DFT results

Calculations on Sb4S3 [R-3m] with r²SCAN+rVV10 yield a R(450 nm) of 54 %, a R(550 nm) of 54 %, a R(633 nm) of 50 % and a R(650 nm) of 49 %.
With DFT-r2SCAN, we obtain for Zn4IrHf5 [No. 123] a R(450 nm) of 53 %, a R(550 nm) of 57 %, a R(633 nm) of 57 % and a R(650 nm) of 57 %.